* Ta2Pt (#139): HSE12s V/N 17 Å3/atom
* ordered CoPt4Zn0.5Cd0.5 (#139), at 5 GPa: DFT-r2SCAN V/N 14 Å3/atom
* MgVO2 (#12), +1% uniaxial strain along [100]: DFT-r2SCAN V/N 10 Å3/atom
* Ta5Rh (#123), -1% biaxial strain in the (001) plane: DFT-HSE06 V/N 17 Å3/atom
* Ge2SnS2Se4 (#156): rev-vdW-DF2 V/N 23 Å3/atom
* ordered Zn0.5Hg0.5S0.25Se0.75 (#156): r2SCAN+D3(BJ) V/N 25 Å3/atom
* ZrTe2Se (#11): r2SCAN+D3(BJ)-ATM V/N 28 Å3/atom
* K2HOCl (#11): MACE-MPA-0 (machine-learned potential) V/N 22 Å3/atom
* WAgNi4 (#216): HISS V/N 12 Å3/atom
* PdIn (Pm-3m), -2% biaxial strain in the (111) plane: PET-MAD-S 1.6 (machine-learned potential) V/N 17 Å3/atom
* Y4RuNi (#97): DFT (LDA) V/N 22 Å3/atom
* ErFe2Si2 (I4/mmm), -1% biaxial strain in the (001) plane: SevenNet-l3i5 (machine-learned potential) V/N 15 Å3/atom
* MgTlP (#129): DFT-PBEsol V/N 23 Å3/atom
* BaAu4Sb (#216): DFT-HSE06 V/N 23 Å3/atom
* LaAu2InO4 (P-3m1): DFT-HSE06 V/N 17 Å3/atom
* ordered In0.5Ga0.5As0.25P0.5Sb0.25 (#3), -1% biaxial strain in the (100) plane: DFT-PBEsol V/N 25 Å3/atom
* HfTi3N4 (Pmmm): r2SCAN+SOC V/N 10 Å3/atom
* ordered Ge0.25Si0.75 (#10), -0.5% biaxial strain in the (010) plane: Tersoff (force field) V/N 21 Å3/atom
* MgHf2Sn (#123): vdW-DF-C09 V/N 21 Å3/atom
* Rb2Na2MgZn3As4 (Fmm2), at 3 GPa: DFT (LDA) V/N 22 Å3/atom
* Al2B3N5 (I-4m2), at 2 GPa: r2SCAN+D4 V/N 7 Å3/atom
* PbSe2 (#140), +1.5% uniaxial strain along [100]: DFT-r2SCAN V/N 27 Å3/atom
* AuSbAs (#156): DFT-r2SCAN V/N 22 Å3/atom
* Pt2Cu3Al3 (P-62m): optB88-vdW V/N 14 Å3/atom
* ordered BeZnTe1.5S0.5 (#6): DFT-PBEsol V/N 23 Å3/atom
* ordered Mg0.5Cd0.25Zn0.25O (#160), +1% uniaxial strain along [0001]: MACE-MPA-0 (machine-learned potential) V/N 11 Å3/atom
* Ir4Sb3AsTe4 (#8): DFT-r2SCAN V/N 23 Å3/atom
* MoW2Rh5 (#38): DFT-PBEsol V/N 14 Å3/atom
* Ni5GeGa (P4/mmm): BLYP V/N 13 Å3/atom
* Li2BeSiTe4 (#82), at 2 GPa: DFT-HSE06 V/N 26 Å3/atom
* V3GaO8 (#8), -3.6% uniaxial strain along [010]: r2SCAN+D3(BJ) V/N 11 Å3/atom
* Hf3Ge3N8 (#166), -1.5% biaxial strain in the (11-20) plane: DFT-r2SCAN V/N 11 Å3/atom